* monoclinic HfO2 [P21/c], Ca on Hf's site next to a vacancy of O, on the O site with 3 Hf neighbours at a mean 2.08 Å, net spin 1 μB at charge -1 and 0 μB at charge -2, in a metastable form at charge -2: HISS (remark: this method missed its lab check) ε(-2/-1) − E$_{v}$ 5.65 eV, E$_{c}$ − ε(-2/-1) 0.92 eV
* Ti on Mo's site beside a vacancy of Te in free-standing monolayer 2H-MoTe2: rev-vdW-DF2 (remark: such values missed their lab check) ε(+1/+2) − E$_{v}$ -0.52 eV, E$_{c}$ − ε(+1/+2) 1.63 eV, defect level ε(+2/+1) with respect to the vacuum level -5.60 eV, ε(0/+1) − E$_{v}$ 0.06 eV, E$_{c}$ − ε(0/+1) 1.05 eV
* tungstia (WO$_{3}$) [P2$_{1}$/c], gold replacing tungsten ($\mathrm{Au_{W}}$): r2SCAN with HSE06 band edges (remark: spin-orbit coupling matters here, and is left out; less sure for a partly filled d or f shell; the host's gap is unsure) ε(-1/0) − E$_{v}$ 1.43 eV, E$_{c}$ − ε(-1/0) 1.68 eV, ε(-3/-1) − E$_{v}$ 1.88 eV, E$_{c}$ − ε(-3/-1) 1.23 eV
* tetragonal strontium titanium trioxide, vanadium replacing titanium, N↑ − N↓ equivalent to 0 μB at q = +1 and 1 μB at q = 0: DD-r2SCAN (remark: depends on the cell's size; may include a distortion of the host itself) ε(0/+1) − E$_{v}$ 2.08 eV, E$_{c}$ − ε(0/+1) 1.67 eV
* an adatom of F on free-standing monolayer WS2 (2H) under 2% biaxial compression: DFT-HSE06 (remark: such values missed their lab check) ε(0/+1) − E$_{v}$ 0.52 eV, E$_{c}$ − ε(0/+1) 2.03 eV, defect level ε(+1/0) with respect to the vacuum level -5.51 eV, ε(-1/0) − E$_{v}$ 1.20 eV, E$_{c}$ − ε(-1/0) 1.35 eV, defect level ε(0/-1) with respect to the vacuum level -4.83 eV
* hafnium zirconate (HfZrO$_{4}$) [Pc], carbon–strontium complex ($\mathrm{C_{O}}$–$\mathrm{Sr_{Hf}}$), ordered alloy, ground-state structure in each charge state: DFT-HSE06 (remark: its two charges lie on unlike sites or axes; not checked against measurements) ε(-2/-1) − E$_{v}$ 3.51 eV, pressure derivative of the (-1/-2) level position above the valence-band maximum 7 meV/GPa, pressure coefficient of the depth of the (-1/-2) charge transition level below the conduction band edge 4 meV/GPa
* 4H-SiC [P63mc], vacancy of Si next to interstitial F, on the quasi-cubic site of Si, net spin 1 μB at charge -2 and 0 μB at charge -3: HISS (remark: this method missed its lab check) ε(-3/-2) − E$_{v}$ 3.31 eV, E$_{c}$ − ε(-3/-2) 0.37 eV
* cubic diindium trioxide, zinc replacing indium ($\mathrm{Zn_{In}}$), 6-fold O-coordinated In site, mean distance 2.19 Å, total magnetic moment 1 μB for q = 0 and 0 μB for q = -1, metastable configuration for q = 0: DFT-HSE06 (remark: the same atoms are lower as another defect) ε(-1/0) − E$_{v}$ 0.81 eV, E$_{c}$ − ε(-1/0) 1.79 eV
* periclase (magnesium monoxide), boron–lithium complex ($\mathrm{B_{Mg}}$–$\mathrm{Li_{Mg}}$), charge-state-specific ground-state geometry: HSEsol (remark: not checked against measurements) ε(0/+1) − E$_{v}$ 0.20 eV, pressure derivative of the (+1/0) level position above the valence-band maximum -7 meV/GPa, pressure coefficient of the depth of the (+1/0) charge transition level below the conduction band edge 70 meV/GPa
* MgZnSe$_{2}$ [P$\bar{4}$m2], palladium replacing zinc ($\mathrm{Pd_{Zn}}$), alloy with an ordered atomic arrangement: DFT-HSE06 (remark: less sure for a partly filled d or f shell; the host's gap may be too narrow) ε(0/+1) − E$_{v}$ 0.43 eV, E$_{c}$ − ε(0/+1) 2.51 eV, ε(-1/0) − E$_{v}$ 1.55 eV, E$_{c}$ − ε(-1/0) 1.39 eV
* sapphire (aluminum(III) oxide), vacancy–vacancy complex ($\mathrm{V_{O}}$–$\mathrm{V_{O}}$), N↑ − N↓ equivalent to 1 μB at q = -1 and 0 μB at q = -2: DFT-HSE06 ε(-2/-1) − E$_{v}$ 7.47 eV, E$_{c}$ − ε(-2/-1) 0.64 eV